| compound | system | functional | remark | decadic logarithm of the barrier-crossing frequency per vacant site in s⁻¹ from the gas at 1 Torr and 25 °C | decadic logarithm of the barrier-crossing frequency per vacant site in s⁻¹ from the gas at 1 Torr and 250 °C | decadic logarithm of the barrier-crossing frequency per vacant site in s⁻¹ from the gas at 1 Torr and 600 °C | decadic logarithm of the barrier-crossing rate constant in s⁻¹ from the adsorbed state at 25 °C | decadic logarithm of the barrier-crossing rate constant in s⁻¹ from the adsorbed state at 250 °C | decadic logarithm of the barrier-crossing rate constant in s⁻¹ from the adsorbed state at 600 °C |
|---|---|---|---|---|---|---|---|---|---|
| F-terminated Ge(110) (one F per surface Ge atom) | etch step (*Ge)(*GeF)GeF2 + H2O(g) → (*Ge)GeF2(OH) + *GeHF (H2O breaking the Ge-Ge chain bond; once the site has reacted with 1 F2), computational cell spanning 1.36 nm² in the surface plane | transition-state theory on rev-vdW-DF2//r2SCAN+rVV10 | r2SCAN+rVV10 missed its lab check on barriers | -2.5 | -0.9 | 0.1 | -1.8 | 4.1 | 7.3 |
| α-cristobalite SiO2 cut along the (101) plane and hydroxylated to 4.9 Q³ Si–OH groups per nm² | etch step (*O)SiF2(CH3) + HCl(g) → *OH + SiClF2(CH3)(g) (HCl breaking the last Si-O back bond), computational cell spanning 1.63 nm² in the surface plane | transition-state theory on HSE06-D3(BJ)//r2SCAN+rVV10 | r2SCAN+rVV10 missed its lab check on barriers | -15.2 | -7.9 | -3.9 | -11.0 | -1.3 | 3.8 |